Simulation summary

With HSE12s, we obtain for Cs2Cu2SSe (Amm2) a computed direct gap Eg,dir of 2.950 eV and a hole effective mass (harmonic mean over directions) of 0.996 m_0.